First-principles data

Task: estimate the optPBE-vdW result for Cs substituting for Ba in BaCa3Ir (R-3m) (1 in 7) (remark: doubtful: it includes the strain energy of another functional's geometry).
Answer: energy of substitution 0.52 eV

Task: estimate the r²SCAN result for Zn on the Cu site (Zn_Cu) in monoclinic Cu2HgSiS2Te2 (C2) (sublattice concentration 1/8) (remark: doubtful).
Answer: energy of substitution 0.08 eV

Task: estimate the HSE result for Pb on the Al site (Pb_Al) (site 1 of 2) in D022 vanadium trialuminide (sublattice concentration 1/27).
Answer: energy of substitution 2.61 eV

Q: What does r²SCAN give for As on the Se site (As_Se) in monoclinic Mo2SeTe3 (P2/m) (sublattice concentration 1/4) (remark: doubtful: it includes the strain energy of another functional's geometry)?
A: The energy of substitution is 1.36 eV.

Q: What does GGA-PBEsol give for Nb on the Ti site (Nb_Ti) in P-Ti3AlC (sublattice concentration 1/24)?
A: The energy of substitution is 0.62 eV.

Task: estimate the GGA-PBEsol result for Cd on the Pd site (Cd_Pd) (8-fold site) in trigonal Mg3Pd4Al2 (P-3m1) (sublattice concentration 1/16) (remark: doubtful).
Answer: energy of substitution 1.75 eV

Q: What does r²SCAN give for Nb on the vanadium site (Nb_V) (next to 8 V) in cubic V7Ru (Im-3m) (sublattice concentration 1/28)?
A: The energy of substitution is 0.36 eV.

Task: estimate the BLYP result for Ni on the Zn site (Ni_Zn) in rhombohedral VZn3Ga3 (R-3m) (sublattice concentration 1/12) (remark: doubtful: it includes the strain energy of another functional's geometry).
Answer: energy of substitution -0.44 eV